DFT results

Pb2ZrSnO6 (R3) | r²SCAN | electron effective mass m* 0.37 m_e
Sc5Si2Te2, (001) film, about 11 Å thick (on the ordered crystal's own axes) | HSE | calculated energy gap 0.0 eV
HfNi2Si3 (C2/m), neutral Hf interstitial, 48-atom cell | r²SCAN | maximum atomic displacement in the host lattice 0.389 Å
TiRuAgAl (I-4m2), neutral Ru-on-Ag antisite, 36-atom simulation cell, with respect to the elemental phases | r2SCAN+SOC | E<sub>f</sub> -2.0 eV
Ga<sub>2</sub>Al<sub>4</sub>N<sub>3</sub>P<sub>3</sub> (P3m1), Te replacing P (next to 4 Ga), site fraction 1/12 | optPBE-vdW (remark: doubtful: it includes the strain energy of another functional's geometry) | substitution energy 1.9 eV
ordered Cs<sub>0.5</sub>Rb<sub>0.5</sub>VN<sub>2</sub> (F-43m) | r²SCAN | incompressibility 116 GPa
alpha-TeO<sub>2</sub>(100) surface, 12.1 Å thick film | HSE | calculated energy gap 4.1 eV [experimental value: bulk TeO2 (α, P41212): optical gap 3.75 eV]
Sc<sub>8</sub>C<sub>3</sub>O (R-3m), neutral vacancy on the Sc sublattice (next to 2 C and 1 O), 48-atom simulation cell, with respect to the elemental phases | SOGGA (remark: doubtful: it includes the strain energy of another functional's geometry) | E<sub>f</sub> 3.5 eV